Calculated properties

Q: What does DFT (r2SCAN) give for Mg₃Y₇Ge₈ (P2₁)?
A: The net magnetization is 0.00 μB/atom.